With DFT (PBE), we obtain for a nanosheet of TaVSn$_2$S$_8$ (remark: doubtful: it includes the strain energy of another functional's geometry) a mixing energy relative to isostructural VSnS$_4$ and TaSnS$_4$ sheets of -15.90 meV/atom.